- trigonal Nb₄Ti₃Mo₂ [P-3m1]: LDA D(E) averaged from about 0.2 eV below to about 0.2 eV above EF 1.476 states/eV per atom
- tetragonal LaTiPt₂Zn [I-4m2], +2.25% biaxial strain in the (100) plane: LDA D(E) averaged from about 0.2 eV below to about 0.2 eV above EF 1.034 states/eV per atom
- orthorhombic SrCuZn₂Ga [Imm2]: HSE06 D(E) averaged from about 0.2 eV below to about 0.2 eV above EF 0.429 states/eV per atom, arithmetic mean of the Voigt and Reuss shear moduli 24.24 GPa, Young's modulus (Voigt–Reuss–Hill average) 63.15 GPa, isotropic Poisson ratio (VRH) 0.302, longitudinal acoustic velocity (polycrystalline average) 3.849 km/s, transverse sound velocity vt of the polycrystalline aggregate 2.049 km/s
- tetragonal BaSrTa₂O₆ [P4/mmm], +1.2% shear strain between [001] and [110]: vdW-DF2 D(E) averaged from about 0.2 eV below to about 0.2 eV above EF 0.282 states/eV per atom, E_strain 0.388 meV per atom, shear stress σs 0.726 GPa
- tetragonal WCoCuAl [P4mm]: r2SCAN D(E) averaged from about 0.2 eV below to about 0.2 eV above EF 0.495 states/eV per atom, ⟨vF⟩ 3.996 10⁵ m/s, isotropically averaged Drude plasma energy 4.341 eV, ρ0λ averaged over transport directions 11.91 10⁻¹⁶ Ω m²
- tetragonal Mg₂NbPd₃ [P4/mmm]: r2SCAN D(E) averaged from about 0.2 eV below to about 0.2 eV above EF 0.381 states/eV per atom
- hexagonal HfZrAsP [P6₃mc]: LDA (VWN) D(E) averaged from about 0.2 eV below to about 0.2 eV above EF 0.256 states/eV per atom
- Nb3Mo2 [I4/mmm]: vdW-DF3-opt1 D(E) averaged from about 0.2 eV below to about 0.2 eV above EF 0.740 states/eV per atom